DFT results

Task: estimate the PET-MAD (a learned potential) result for Al hopping along O-Si⁴⁺-O at a Si(001)/SiO2 interface, model B (around 3: Si-O-Si 123° and 134°).
Answer: defect formation energy relative to the atom in c-Si 1.03 eV and reaction energy ΔE for the diffusion step -1.14 eV

Q: What does PET-MAD (a learned potential) give for S jump in a-SiO$_{2}$ (model C, path O–Si⁴⁺–O, site 138, θ(Si–O–Si) = 162°, 117°)?
A: The defect formation energy relative to the atom in c-Si is 3.32 eV and the reaction energy ΔE for the diffusion step is -2.41 eV.